Rh (Fm-3m), Ga on Rh's site at the coherent twin boundary on (111)
functional: PBEsol on r2SCAN geometries
remark: not checked against measurements
segregation energy E_seg on the site near the fault with the lowest r2SCAN energy, which this method does not place lowest, negative when bound: -0.056 eV

a-GaZnO (Ga:Zn = 2:1), Ga atom (neighbours O at 1.88, 1.89 and 1.98 Å; H at 1.55 Å; nearest metal Ga at 3.02 Å; 1.55 Å from the defect) at interstitial H (charge -1; as H on metal; nearest metals Ga at 1.6 Å, Ga at 3.3 Å, Ga at 3.4 Å, Ga at 3.5 Å and Ga at 3.5 Å)
functional: DFT-r2SCAN
remark: such values missed their lab check; a learned potential made the glass; usually not the lowest form at this charge; the sign means little, as η is near 1
quadrupole interaction constant C_Q of the ⁷¹Ga nucleus: 36.1 MHz
electric field gradient asymmetry parameter: 0.89

H at an O vacancy site in amorphous In Sb oxide with In and Sb in the atomic ratio 5:1, averaged across sites
functional: HISS
remark: a learned potential made the glass; not checked against measurements; leaves out levels buried in the valence band, so may be too shallow; some of its traps are shallow in r2SCAN, and may ionise in a larger cell
occupied defect-state KS energy minus CBM energy, charge -1: -1.48 eV

HfAl2O5 in non-crystalline form, one triplet O2 molecule, most stable site in a single supercell, center 2.19 Å from the nearest unperturbed host atom, shortest guest–host distance d(O–O) = 2.51 Å
functional: r2SCAN on r2SCAN+rVV10 geometries
remark: not checked against measurements; a learned potential made the glass; the search can miss sites where the gas takes an electron or reacts
E(host + dissolved gas) − E(host) − E(free gas): 0.87 eV

zinc-blende AlAs, titanium-on-aluminum substitution (TiAl), μ_tot(q = 0) = 1 μB, μ_tot(q = -1) = 2 μB
functional: DD-r2SCAN
generalized coordinate change ΔQ, charge states 0/-1: 1.23 amu^½ Å
max. atomic displacement, 0/-1: 0.05 Å

MgF2 (P42/mnm), rutile-type, [001] uniaxial tension, all other stress components relaxed
functional: DFT-PBEsol
true tensile stress at 15% strain: 17.2 GPa
true tensile stress at 17.5% strain: 18.7 GPa

third transition state in the aqueous cleavage of the Si-Si bond of Si(OH)3-Si(GeH3)3 (a cluster model of SiGe) by HF2⁻, 3 further explicit waters, etchant at 1 mol/L, associative path; at this point: 2 H transfers
functional: ωB97M-V/SMD//B3LYP-D4
q_IAO(central Si): 1.99 e
leaving-silicon IAO charge: -0.22 e

GeO2-on-germanium system with (001) substrate orientation, Ge atom (bonded to 4 Ge at 2.45 to 2.78 Å; 4.4 Å from the defect's centre; 5.2 Å into the Ge from the interface) at interstitial H (charge -1; 7.8 Å into the Ge from the interface) in a stack
functional: r2SCAN ΔSCF on HSE06 geometries
remark: atoms' shifts narrowly missed their lab check; one small model of the interface
Ge 2p core-level shift relative to the same atom in the defect-free structure: -0.77 eV

clean Ta(110), band of the symmetric Ta-C stretch of CH bonded to two C and two Ta (the lower in wavenumber of 2 such; 2 modes per cell) at the reacting site after the step RuCp2 → Ru(C5H5)* + C5H5*, simulation cell of 1.2 nm²
functional: r2SCAN+rVV10
remark: the product may have lower forms
d_avg of the bonds involved in the stretching mode: 2.418 Å
bond-projected interatomic force constant in Cartesian coordinates: 3.1 eV/Å²
participation of the named motion in the band: 57 %

C (Fd-3m), molybdenum substitutional (MoC), charge +1, spin 1/2, about C2v symmetry, nucleus: C with 3 C at 1.50 to 1.52 Å and 1 Mo at 1.85 Å, 1.85 Å from the atom with the most spin, mean of 2 alike
functional: r2SCAN on HSE06 geometries
integrated spin magnetization in the atom's Voronoi volume: 0.017 electrons

the reaction C2H5* → C2H4* + H* on Al-terminated Ni2Al3(10-11)
functional: harmonic transition-state theory on RPBE//rev-vdW-DF2
log10 k_fwd (s⁻¹) at 200 °C: 0.4
log10 k_fwd (s⁻¹) at 300 °C: 2.6
log10 k_fwd (s⁻¹) at 400 °C: 4.2
log10 of the reverse rate constant in s⁻¹ at 300 °C, per site at unit coverages: 0.9

a-InGaZnO (In:Ga:Zn = 1:4:1), Zn atom (bonded to 4 O; 3.69 Å from the defect) at interstitial H (charge -1; as H on metal; nearest metals Ga at 1.6 Å, Ga at 2.1 Å, In at 3.1 Å, Ga at 3.3 Å and Ga at 3.4 Å)
functional: LAK on r2SCAN geometries
remark: such values missed their lab check; a learned potential made the glass; usually not the lowest form at this charge; includes a lasting rearrangement of the glass
zinc-67 quadrupolar coupling C_Q: -11.6 MHz